| Crystal | Symmetry | Theory | Configurational energy (I-42m ordering taken as zero) [meV per atom] |
|---|---|---|---|
| LaBiAl2O6 | P4/nbm | DFT (LDA) | 3.591 |